DFT results

At the r2SCAN level, orthorhombic Pu2ZnSi3 (Fmmm, No. 69) shows a Bader volume averaged over Pu sites of 21.4 Å³, a Bader volume averaged over Zn sites of 16.4 Å³ and a Bader volume averaged over Si sites of 19.4 Å³. At the r²SCAN+U level, CaVF6 (P-1) shows a Bader volume averaged over Ca sites of 12.0 Å³, a Bader volume averaged over V sites of 6.4 Å³ and a Bader volume averaged over F sites of 16.4 Å³. At the r²SCAN+U level, orthorhombic YCrGeO5 (Pbam, No. 55) shows a Bader volume averaged over Y sites of 12.3 Å³, a Bader volume averaged over Cr sites of 7.3 Å³, a Bader volume averaged over Ge sites of 7.2 Å³ and a Bader volume averaged over O sites of 12.3 Å³. According to r2SCAN, tetragonal Y2IrCuC (P4/mmm, No. 123) has a Bader volume averaged over Y sites of 15.5 Å³, a Bader volume averaged over Ir sites of 26.0 Å³, a Bader volume averaged over Cu sites of 25.2 Å³ and a Bader volume averaged over C sites of 11.5 Å³. According to r²SCAN+rVV10, triclinic C15H11Cl2N3O2S (P-1, No. 2) has a Bader volume averaged over C sites of 9.8 Å³, a Bader volume averaged over H sites of 5.4 Å³, a Bader volume averaged over O sites of 18.2 Å³, a Bader volume averaged over N sites of 12.4 Å³, a Bader volume averaged over S sites of 31.6 Å³ and a Bader volume averaged over Cl sites of 30.7 Å³. At the r2SCAN level, tetragonal In3Ga4 (I4/mmm, No. 139) shows a Bader volume averaged over In sites of 24.1 Å³ and a Bader volume averaged over Ga sites of 19.6 Å³. At the r2SCAN level, orthorhombic Nb8Ge (Fmmm, No. 69) shows a Bader volume averaged over Nb sites of 17.5 Å³ and a Bader volume averaged over Ge sites of 19.4 Å³. At the r2SCAN level, tetragonal Cu2PS4 (I-42m, No. 121) shows a Bader volume averaged over Cu sites of 13.3 Å³, a Bader volume averaged over P sites of 10.5 Å³ and a Bader volume averaged over S sites of 24.8 Å³. At the r2SCAN level, trigonal YPd2ZnGa2 (P-3m1, No. 164) shows a Bader volume averaged over Y sites of 16.4 Å³, a Bader volume averaged over Pd sites of 20.3 Å³, a Bader volume averaged over Zn sites of 12.7 Å³ and a Bader volume averaged over Ga sites of 17.9 Å³. According to r2SCAN, cubic V6SnP (Pm-3, No. 200) has a Bader volume averaged over V sites of 11.7 Å³, a Bader volume averaged over Sn sites of 20.8 Å³ and a Bader volume averaged over P sites of 18.2 Å³. At the r2SCAN level, orthorhombic Sr2CaSn5 (Cmcm, No. 63) shows a Bader volume averaged over Sr sites of 20.9 Å³, a Bader volume averaged over Ca sites of 16.2 Å³ and a Bader volume averaged over Sn sites of 37.2 Å³. At the r²SCAN+rVV10 level, C6H6ClO2PSn (P-1) shows a Bader volume averaged over Sn sites of 25.4 Å³, a Bader volume averaged over H sites of 7.2 Å³, a Bader volume averaged over C sites of 11.4 Å³, a Bader volume averaged over P sites of 4.4 Å³, a Bader volume averaged over O sites of 16.2 Å³ and a Bader volume averaged over Cl sites of 31.2 Å³. According to r2SCAN, orthorhombic Y4InSnN (Cmcm, No. 63) has a Bader volume averaged over Y sites of 17.4 Å³, a Bader volume averaged over In sites of 45.6 Å³, a Bader volume averaged over Sn sites of 46.2 Å³ and a Bader volume averaged over N sites of 15.7 Å³. According to r2SCAN, MnFe2Ge3 (Cmmm) has a Bader volume averaged over Mn sites of 10.9 Å³, a Bader volume averaged over Fe sites of 11.4 Å³ and a Bader volume averaged over Ge sites of 18.2 Å³. According to r2SCAN, SrMgAuGa2 (Imm2) has a Bader volume averaged over Sr sites of 19.5 Å³, a Bader volume averaged over Mg sites of 7.1 Å³, a Bader volume averaged over Au sites of 33.4 Å³ and a Bader volume averaged over Ga sites of 25.2 Å³. At the r²SCAN+U+rVV10 level, MnInIBr2 (P21/m) shows a Bader volume averaged over Mn sites of 14.8 Å³, a Bader volume averaged over In sites of 32.2 Å³, a Bader volume averaged over I sites of 46.9 Å³ and a Bader volume averaged over Br sites of 38.2 Å³. According to r2SCAN, tetragonal ZrRuPdGa (I-4m2, No. 119) has a Bader volume averaged over Zr sites of 12.5 Å³, a Bader volume averaged over Ru sites of 19.0 Å³, a Bader volume averaged over Pd sites of 18.0 Å³ and a Bader volume averaged over Ga sites of 13.8 Å³. According to r2SCAN, CsKHfO3 (Cmcm) has a Bader volume averaged over Cs sites of 35.8 Å³, a Bader volume averaged over K sites of 18.6 Å³, a Bader volume averaged over Hf sites of 11.5 Å³ and a Bader volume averaged over O sites of 17.9 Å³. At the r2SCAN level, monoclinic Ca2PdAlO6 (P21/c, No. 14) shows a Bader volume averaged over Ca sites of 10.9 Å³, a Bader volume averaged over Pd sites of 10.3 Å³, a Bader volume averaged over Al sites of 3.2 Å³ and a Bader volume averaged over O sites of 12.0 Å³. At the r²SCAN+rVV10 level, Sr5Ge2P6 (Pbam) shows a Bader volume averaged over Sr sites of 19.1 Å³, a Bader volume averaged over Ge sites of 17.9 Å³ and a Bader volume averaged over P sites of 32.9 Å³. According to r2SCAN, tetragonal La2MgAu4Zn3 (P-4m2, No. 115) has a Bader volume averaged over La sites of 23.0 Å³, a Bader volume averaged over Mg sites of 6.8 Å³, a Bader volume averaged over Au sites of 28.0 Å³ and a Bader volume averaged over Zn sites of 15.7 Å³. According to r2SCAN, cubic LiIrAl2 (Fm-3m, No. 225) has a Bader volume averaged over Li sites of 3.0 Å³, a Bader volume averaged over Ir sites of 37.1 Å³ and a Bader volume averaged over Al sites of 7.0 Å³. According to r2SCAN, hexagonal YPt6Ga4 (P-6m2, No. 187) has a Bader volume averaged over Y sites of 15.1 Å³, a Bader volume averaged over Pt sites of 19.9 Å³ and a Bader volume averaged over Ga sites of 11.3 Å³. At the r2SCAN level, tetragonal MgZr3Ru2 (P4/mmm, No. 123) shows a Bader volume averaged over Mg sites of 6.9 Å³, a Bader volume averaged over Zr sites of 17.0 Å³ and a Bader volume averaged over Ru sites of 23.7 Å³.